B2NP (P-6m2); LDA; volume: 11.6 Å³ per atom
ScAlGaN3 (C2/c); r2SCAN; hole mass (harmonic mean over directions): 0.536 m_e
HfVNb2Si4 (Pmmm), under 20 GPa pressure; PBE; volume: 14.0 Å³ per atom
Cs2Te (Fm-3m); PBEsol; volume: 56.6 Å³ per atom